According to SCAN+rVV10, a (010) thin film of In2Hf (thickness of about 14 Å, with substitution of the outermost In by Cd) has a density of electronic states g(E) within roughly 0.2 eV on either side of the Fermi level of 0.521 states/eV per atom.

According to HSE06, an AlV5(100) slab in Cmmm, orthorhombic (8.6 Å thick film) has a density of electronic states g(E) within roughly 0.2 eV on either side of the Fermi level of 0.785 states/eV per atom.

At the PBEsol level, an Al6CoGe2(10-10) slab in P-62m, hexagonal (23.0 Å thick film) shows a density of electronic states g(E) within roughly 0.2 eV on either side of the Fermi level of 0.302 states/eV per atom.

According to r2SCAN+SOC, the (100) surface of CaZn2GaAl in I-4m2 (4.1 Å film) has a density of electronic states g(E) within roughly 0.2 eV on either side of the Fermi level of 0.625 states/eV per atom.

At the r²SCAN level, AuBaO2 in R-3m, rhombohedral shows a density of electronic states g(E) within roughly 0.2 eV on either side of the Fermi level of 1.532 states/eV per atom and a ⟨vF⟩ of 1.503 10⁵ m/s.

At the HSE06 level, an In5Ni2Zr(100) slab in I4/mmm, tetragonal (4.3 Å thick film) shows a density of electronic states g(E) within roughly 0.2 eV on either side of the Fermi level of 0.645 states/eV per atom.

At the r²SCAN level, a Zn3Cu2Ta(110) slab in P4/mmm, tetragonal (6.0 Å thick film) shows a density of electronic states g(E) within roughly 0.2 eV on either side of the Fermi level of 0.573 states/eV per atom.

According to PBEsol, an AuTaHf2(110) slab in P4/mmm, tetragonal (7.1 Å thick film) has a density of electronic states g(E) within roughly 0.2 eV on either side of the Fermi level of 1.402 states/eV per atom.

According to r²SCAN, a (100) thin film of NiScC2 (thickness of about 8 Å, with substitution of the outermost Ni by Fe) has a density of electronic states g(E) within roughly 0.2 eV on either side of the Fermi level of 0.399 states/eV per atom, an electron spin polarization in an energy window around EF of -28.91 % and a largest on-site spin moment of 2.751 μB.

At the PBEsol level, the (001) surface of WSi2O6 in C2/c (4.8 Å film) shows a density of electronic states g(E) within roughly 0.2 eV on either side of the Fermi level of 0.341 states/eV per atom.

According to HSE06, a β-molybdenum digermanide(100) slab in I4/mmm, tetragonal (9.9 Å thick film) has a density of electronic states g(E) within roughly 0.2 eV on either side of the Fermi level of 0.444 states/eV per atom.

At the r2SCAN+rVV10 level, a GaCo2Ge2(0001) slab in P-3m1, trigonal (9.4 Å thick film) shows a density of electronic states g(E) within roughly 0.2 eV on either side of the Fermi level of 0.532 states/eV per atom.